Simulation summary

r²SCAN+rVV10 with HSE06 band edges predicts that a N vacancy (VN) in C₄H₆AgN₃ in I4̄2d (defect on 8d at 0.02, 0.25, 0.12, atomic chemical potentials from the phases the material would decompose to) has a defect formation energy of the +1 charge state for EF at the valence band edge of 3.11 eV, a defect formation energy of the 0 charge state for EF at the valence band edge of 4.17 eV and a defect formation energy of the -1 charge state for EF at the valence band edge of 6.99 eV. r²SCAN with HSE06 band edges predicts that a Cl dopant on an O site (ClO) in β-calcium tetraborate (Wyck. 2a, frac. coords. 0 0.78 0.6, most defect-favoring growth limit) (remark: further charges may be stable) has an E_form (EF at midgap) of 3.96 eV. HSE06 predicts that the (11-20) surface of In3CrF6 in R-3 (ending in In over In, 4 F, In and F, from the bulk band edges) has an ionization potential of 4.56 eV. DD-RSH-CAM predicts that a Si dopant on a P site (SiP) in Sr₃P₁₄ in P2₁/c (4e (0.38, 0.71, 0.73)) (remark: further charges may be stable) has a transition level ε(+/−) measured from the VBM of 0.96 eV and a transition level ε(+/−) measured down from the CBM of 1.80 eV. r2SCAN gives a random solid solution of GaAs₀.₁₀₉P₀.₈₉₁ in F4̄3m a cell volume per atom of 20.5 A^3/atom. r2SCAN gives a random solid solution of Ta₂Ni₀.₅Si₀.₅ in I4/mcm a mixing enthalpy of -33.8 meV atom⁻¹, a symmetric Margules parameter W of -0.406 eV per shared site, a calculated density of 14.24 g/cm³ and a (V − V_Vegard)/V_Vegard of 0.1 %. r2SCAN predicts that the P–H complex (P_Te–Hᵢ) in zinc telluride (ZnTe) has a transition level ε(0/2−) measured from the VBM of 1.58 eV. DD-RSH-CAM gives an As dopant on a Si site (AsSi) in moganite (silicon(IV) oxide) (Wyckoff site 8f, x = 0.17, y = 0.25, z = 0.15) a transition level ε(+/0) measured from the VBM of 6.84 eV, a transition level ε(+/0) measured down from the CBM of 4.04 eV, a transition level ε(0/−) measured from the VBM of 6.84 eV and a transition level ε(0/−) measured down from the CBM of 4.04 eV. r²SCAN+rVV10 with HSE06 band edges predicts that N on Se's site in SiSe2 in P21/c (site 4e at 0.49 0.19 0.73, in the growth that favours it most) (remark: further charges may be stable) has a defect formation energy of the 0 charge state for EF at the valence band edge of 2.38 eV and a defect formation energy of the -1 charge state for EF at the valence band edge of 3.28 eV. HSE06 gives Sr₆GaN₅ (0001) in P6₃/mcm (terminated by a half-occupied layer of Sr, with GaN₃ beneath, from the bulk band edges) (remark: The ionisation energy lies outside the usual range, so it may be wrong) an electron affinity of 0.38 eV. HSE06 gives chalcopyrite BeSiAs₂ (101) (terminated by a half-occupied layer of As, with Be beneath, from the bulk band edges) an ionization potential of 5.09 eV. r²SCAN+rVV10 with HSE06 band edges predicts that a C dopant on a Sb site (CSb) in Ca₆Sb₂AsP in P2₁/c (in the growth limit that most favours this defect) (remark: further charges may be stable) has a defect formation energy of the +3 charge state for EF at the valence band edge of 2.88 eV, a defect formation energy of the +2 charge state for EF at the valence band edge of 3.02 eV, a defect formation energy of the +1 charge state for EF at the valence band edge of 3.64 eV, a defect formation energy of the 0 charge state for EF at the valence band edge of 4.07 eV and a defect formation energy of the -1 charge state for EF at the valence band edge of 5.00 eV. r2SCAN predicts that CaRh₂Sn₂ (001) in P4/nmm (Ca-terminated, with Sn beneath) has a WF of 2.52 eV. r²SCAN+rVV10 with HSE06 band edges predicts that an interstitial Cu atom (Cuᵢ) in indium tribromide (InBr₃) in R3̄ (remark: further charges may be stable) has a number of singly occupied orbitals in the +2 charge state of 1, a number of singly occupied orbitals in the +1 charge state of 0.00 and a number of singly occupied orbitals in the 0 charge state of 1. r2SCAN gives MnCo₄Ge₆ (110) in I4̄2m (Ge-terminated, with Co beneath) a WF of 4.27 eV. r²SCAN+rVV10 with HSE06 band edges gives a Si dopant on an Al site (SiAl) in magnesium thioaluminate (MgAl₂S₄) in R3̄m a transition level ε(+/−) measured from the VBM of 1.84 eV and a transition level ε(+/−) measured down from the CBM of 1.14 eV. HSE06 predicts that La on Hf's site next to Mg on Hf's site in monoclinic HfO2 in P21/c (remark: the host may rearrange around La_Hf–Mg_Hf(-1)) has a total magnetic moment in charge state -1 of 0 μ_B. r2SCAN gives the (010) surface plane of calcium dihydrogen pyrophosphate (CaH₂P₂O₇) in C2/c (terminated by 2 H, with 2 O and 2 O beneath) a surface energy per unit area of 0.59 J m-2. r²SCAN with HSE06 band edges gives a P dopant on a Si site (PSi) in 27R-carborundum (Wyckoff position 3a (0, 0, 0.3)) a transition level ε(+/0) measured from the VBM of 2.86 eV and a transition level ε(+/0) measured down from the CBM of 0.06 eV. When SiC (6H, P63mc) is measured, the defect level below the conduction band is 91.5 meV (for P, donor, one of three levels) and the defect level below the conduction band is 0.085 eV (for P, donor, shallower of two levels). r²SCAN with HSE06 band edges gives a C dopant on an O site (CO) in calcite-type indium(III) borate in R3̄c (remark: further charges may be stable) a number of singly occupied orbitals in the +4 charge state of 0.00, a number of singly occupied orbitals in the +2 charge state of 0.00, a number of singly occupied orbitals in the +1 charge state of 1, a number of singly occupied orbitals in the 0 charge state of 0.00 and a number of singly occupied orbitals in the -1 charge state of 1. r²SCAN+rVV10 gives K₃Ta₂S₁₁ (001) in C2/c (terminated by S (out of KS₂), with KS (out of KS₂) and K beneath) an outward displacement of the outermost S atoms relative to the slab centre of 0.00 Å. r²SCAN+rVV10 gives the (001) surface plane of thallous iodide (TlI) in Cmcm (TlI-terminated, with TlI beneath, from the bulk band edges) an electron affinity of 3.23 eV. In experiments on TlI (Cmcm), the electron affinity is 3 eV (p-type). HSE06 gives vacancy-mediated C diffusion on the O sublattice in θ-aluminium oxide (neutral charge state) (remark: r2SCAN's barrier changed by +0.39 eV from the smaller supercell to the larger, so it may not be converged in the cell's size; r2SCAN's value in the smaller cell, where this and the later corrections are taken, differs from the larger cell's by 0.39 eV; this method missed its lab check) a barrier height for migration in the [0 1 0] direction of 3.32 eV. r²SCAN with HSE06 band edges gives Ge on the Zn site (GeZn) in Zn₂Ge₂AsP₃ in C2 (in the growth limit that most favours this defect) a defect formation energy of the +2 charge state for EF at the valence band edge of -0.24 eV, a defect formation energy of the +1 charge state for EF at the valence band edge of 0.77 eV, a defect formation energy of the 0 charge state for EF at the valence band edge of 1.98 eV, a defect formation energy of the -1 charge state for EF at the valence band edge of 4.05 eV and a defect formation energy of the -2 charge state for EF at the valence band edge of 5.52 eV.